{"formula": "the gas-phase reaction SiCl3(CH2CH2CH3) + Si(NH2)(OSiH3)3 → SiCl2(NH2)(CH2CH2CH3) + SiCl(OSiH3)3", "case": "second reactant: a molecular model of an amino group on oxide; surface modeled: silicon oxynitride", "xc": "ωB97X-D3(BJ)", "molar entropy of the transition structure for elementary step 2 of 2 on the singlet PES relative to the separated reactants (298 K, 1 bar) [J/(mol K)]": -246.2, "zero-point correction to the barrier measured from the separated reactants for step 2 of 2 on the singlet pathway [kJ/mol]": 13.0}
{"formula": "amorphous oxide with a metal composition of In:Ga:Zn = 1:3:6", "case": "H atom (neighbours In at 1.78 Å (which has 4 O), Zn at 1.89 Å (3 O); nearest O at 2.44 and 2.50 Å) at an O vacancy holding one H (charge 0; as H on metal; the missing O was bonded to 2 In, 1 Ga and 1 Zn; nearest metals In at 1.9 Å, Zn at 2.0 Å, Ga at 2.6 Å, In at 2.6 Å and Zn at 3.0 Å)", "xc": "LAK on r2SCAN geometries", "remark": "not checked against measurements; a learned potential made the glass; this form is never the stable one in HSE06", "one-third of the trace of the ¹H hyperfine tensor [MHz]": 14.7, "¹H hyperfine coupling tensor principal component (smallest in magnitude) [MHz]": 13.6, "principal ¹H hyperfine coupling constant of intermediate magnitude [MHz]": 14.0, "principal value of A(¹H) with the largest magnitude [MHz]": 16.4}
{"formula": "bare tungsten(110)", "case": "reaction [C4H12NSi]* + Hf(NMe2)4 → NMe2* + [C4H12NSi]Hf(NMe2)3* (Hf(NMe2)4 = tetrakis(dimethylamido)hafnium) at a full inhibitor layer of bis(dimethylamino)dimethylsilane (bound by SiMe2(NMe2)2 → SiC4H12N* + C2H6N*; 1.3 per nm²), 1.48 nm² surface unit cell, gas-phase pressure of 10 Pa", "xc": "transition-state theory on rev-vdW-DF2//r2SCAN+rVV10", "remark": "not checked against measurements; from a constrained structure, not a true saddle; with estimated vibrations", "log10 of the forward rate constant from the adsorbed state (s⁻¹) at 250 °C": -20.6}
{"formula": "cleavage of CH3CH* into CH3* and CH* on IrSi(011) terminated by Si (axis convention b < a < c)", "xc": "rev-vdW-DF2", "remark": "not checked against measurements", "energy of reaction with all species adsorbed separately [eV]": 0.36}
{"formula": "Al1 N1", "sg": "F-43m, #216", "case": "Se on N's site at the intrinsic stacking fault on (111), charge state +1", "xc": "HSE06 on r2SCAN geometries (VASP)", "remark": "not checked against measurements; uncertain by about 0.02 eV from the potential step across the fault", "dopant segregation energy at the site closest to the fault plane, taken from the side of the polar fault with the lower dopant energy, negative values meaning segregation is favored [eV]": 0.550, "dopant segregation energy at the most favorable site near the fault, taken from the side of the polar fault with the lower dopant energy, negative values meaning segregation is favored [eV]": -0.130}
{"formula": "beta-Si3N4", "sg": "P6_3/m, #176", "case": "H_i–P_Si center, charge +1, spin 1/2, about C1 symmetry, nucleus: N with 1 P at 1.66 Å and 2 Si at 1.79 Å, 2.47 Å from the atom with the most spin", "xc": "DD-PBE0 on HSE06 geometries", "remark": "this charge is never the stable one", "¹⁴N isotropic hyperfine coupling constant [MHz]": 4.03, "axial part b of the ¹⁴N hyperfine interaction (A∥ = a_iso + 2b) [MHz]": 2.05, "¹⁴N nuclear quadrupole coupling constant [MHz]": -3.19, "integrated spin magnetization in the atom's Voronoi volume [electrons]": 0.032}
{"formula": "(101) surface of α-cristobalite SiO2 bearing 2.4 trimethylsiloxy and 2.4 OH groups per square nanometer", "case": "Xe atom (no bond to the surface) of reacted XeF2 (split into Xe (with no bond to the surface), F (on Si) and CH3F (with CH3 from the slab, with no bond to the surface)), 0.61 nm⁻² coverage", "xc": "r2SCAN+rVV10", "remark": "one of several forms of this termination; other products may be lower", "height above the topmost non-hydrogen atom of the adsorbate-free surface [angstrom]": -1.1}
{"formula": "gas-phase reaction Ru(hfac)2(CO)2 → Ru(hfac)(CO)2 + hfac", "case": "hfac: hexafluoroacetylacetonate", "xc": "a collision-limit estimate on ωB97M-V//PBE0-D3(BJ) with Lindemann falloff", "remark": "not checked against measurements", "common logarithm of an upper bound to k in s⁻¹ at 300 °C, N2 bath gas at 100 Pa": -8.4}